compound  symmetry  theory  result
La1 N3 Zn3  P63/mmc, hexagonal  r2SCAN meta-GGA  single-axis rms displacement u_rms (La, 0 K) 0.033 Å; single-axis rms displacement u_rms (Zn, 0 K) 0.045 Å; single-axis rms displacement u_rms (N, 0 K) 0.056 Å
AgVP2Se6  P1  r2SCAN+rVV10  single-axis rms displacement u_rms (Ag, 0 K) 0.060 Å; single-axis rms displacement u_rms (V, 0 K) 0.045 Å; single-axis rms displacement u_rms (P, 0 K) 0.047 Å; single-axis rms displacement u_rms (Se, 0 K) 0.045 Å
Cr1 O1 Se1  C2/m, monoclinic  r2SCAN meta-GGA  single-axis rms displacement u_rms (Cr, 0 K) 0.039 Å; single-axis rms displacement u_rms (O, 0 K) 0.053 Å; single-axis rms displacement u_rms (Se, 0 K) 0.041 Å
B2 C1 La1 Ni2  I4/mmm, tetragonal  r2SCAN meta-GGA  single-axis rms displacement u_rms (La, 0 K) 0.033 Å; single-axis rms displacement u_rms (Ni, 0 K) 0.041 Å; single-axis rms displacement u_rms (B, 0 K) 0.060 Å; single-axis rms displacement u_rms (C, 0 K) 0.057 Å
rutile ZnF2  -  r2SCAN meta-GGA  single-axis rms displacement u_rms (Zn, 0 K) 0.042 Å; single-axis rms displacement u_rms (F, 0 K) 0.063 Å
Ba1 Co2 O8 V2  I41/acd, tetragonal  r2SCAN+U  single-axis rms displacement u_rms (Ba, 0 K) 0.038 Å; single-axis rms displacement u_rms (Co, 0 K) 0.041 Å; single-axis rms displacement u_rms (V, 0 K) 0.038 Å; single-axis rms displacement u_rms (O, 0 K) 0.059 Å
CaFe2Si2  I4/mmm  r2SCAN meta-GGA  single-axis rms displacement u_rms (Ca, 0 K) 0.047 Å; single-axis rms displacement u_rms (Fe, 0 K) 0.042 Å; single-axis rms displacement u_rms (Si, 0 K) 0.048 Å
Ba1 F4 Mg1  Cmc21, orthorhombic  r2SCAN meta-GGA  single-axis rms displacement u_rms (Ba, 0 K) 0.040 Å; single-axis rms displacement u_rms (Mg, 0 K) 0.050 Å; single-axis rms displacement u_rms (F, 0 K) 0.066 Å
Ag1 F4 O1 V1  P21/c, monoclinic  r2SCAN meta-GGA  single-axis rms displacement u_rms (Ag, 0 K) 0.052 Å; single-axis rms displacement u_rms (V, 0 K) 0.046 Å; single-axis rms displacement u_rms (O, 0 K) 0.073 Å; single-axis rms displacement u_rms (F, 0 K) 0.071 Å
Pt1 Si1 Ti1  Pnma, orthorhombic  r2SCAN meta-GGA  single-axis rms displacement u_rms (Ti, 0 K) 0.041 Å; single-axis rms displacement u_rms (Pt, 0 K) 0.028 Å; single-axis rms displacement u_rms (Si, 0 K) 0.044 Å
F6 Ge1 Zn1  P-31c, trigonal  r2SCAN meta-GGA  single-axis rms displacement u_rms (Zn, 0 K) 0.043 Å; single-axis rms displacement u_rms (Ge, 0 K) 0.036 Å; single-axis rms displacement u_rms (F, 0 K) 0.060 Å
N2 Ni1 Sr2  I4/mmm, tetragonal  r2SCAN meta-GGA  single-axis rms displacement u_rms (Sr, 0 K) 0.040 Å; single-axis rms displacement u_rms (Ni, 0 K) 0.043 Å; single-axis rms displacement u_rms (N, 0 K) 0.062 Å
Dy1 O8 Rb1 S2  Pnna, orthorhombic  r2SCAN meta-GGA  single-axis rms displacement u_rms (Rb, 0 K) 0.053 Å; single-axis rms displacement u_rms (Dy, 0 K) 0.033 Å; single-axis rms displacement u_rms (S, 0 K) 0.042 Å; single-axis rms displacement u_rms (O, 0 K) 0.060 Å
Ag1 Co1 Cr4 Se8  F-43m, cubic  r2SCAN meta-GGA  single-axis rms displacement u_rms (Ag, 0 K) 0.043 Å; single-axis rms displacement u_rms (Co, 0 K) 0.045 Å; single-axis rms displacement u_rms (Cr, 0 K) 0.044 Å; single-axis rms displacement u_rms (Se, 0 K) 0.041 Å
orthorhombic Dy2TiO5  -  r2SCAN meta-GGA  single-axis rms displacement u_rms (Dy, 0 K) 0.030 Å; single-axis rms displacement u_rms (Ti, 0 K) 0.036 Å; single-axis rms displacement u_rms (O, 0 K) 0.055 Å
ordered Mg0.8Zn0.2O  C2/m, monoclinic  r2SCAN meta-GGA  single-axis rms displacement u_rms (Mg, 0 K) 0.047 Å; single-axis rms displacement u_rms (Zn, 0 K) 0.040 Å; single-axis rms displacement u_rms (O, 0 K) 0.051 Å
Cs3BAs2  C2/c  r2SCAN+rVV10  single-axis rms displacement u_rms (Cs, 0 K) 0.053 Å; single-axis rms displacement u_rms (B, 0 K) 0.069 Å; single-axis rms displacement u_rms (As, 0 K) 0.057 Å
As1 Rh1 Zr1  F-43m, cubic  r2SCAN meta-GGA  single-axis rms displacement u_rms (Zr, 0 K) 0.034 Å; single-axis rms displacement u_rms (Rh, 0 K) 0.034 Å; single-axis rms displacement u_rms (As, 0 K) 0.037 Å
Cu1 La1  Pnma, orthorhombic  r2SCAN meta-GGA  single-axis rms displacement u_rms (La, 0 K) 0.042 Å; single-axis rms displacement u_rms (Cu, 0 K) 0.052 Å
Ba3CaRu2O9  P-3m1  r2SCAN meta-GGA  single-axis rms displacement u_rms (Ba, 0 K) 0.036 Å; single-axis rms displacement u_rms (Ca, 0 K) 0.042 Å; single-axis rms displacement u_rms (Ru, 0 K) 0.030 Å; single-axis rms displacement u_rms (O, 0 K) 0.060 Å
Fe1 O6 Pd1 Sb1  P-31c, trigonal  r2SCAN+U  single-axis rms displacement u_rms (Fe, 0 K) 0.040 Å; single-axis rms displacement u_rms (Pd, 0 K) 0.028 Å; single-axis rms displacement u_rms (Sb, 0 K) 0.029 Å; single-axis rms displacement u_rms (O, 0 K) 0.052 Å
parawollastonite (CaSiO3)  -  r2SCAN meta-GGA  single-axis rms displacement u_rms (Ca, 0 K) 0.047 Å; single-axis rms displacement u_rms (Si, 0 K) 0.041 Å; single-axis rms displacement u_rms (O, 0 K) 0.058 Å
Nb1 Sb2  C2/m, monoclinic  r2SCAN meta-GGA  single-axis rms displacement u_rms (Nb, 0 K) 0.033 Å; single-axis rms displacement u_rms (Sb, 0 K) 0.034 Å
PtP2  Pnnm  r2SCAN meta-GGA  single-axis rms displacement u_rms (Pt, 0 K) 0.025 Å; single-axis rms displacement u_rms (P, 0 K) 0.040 Å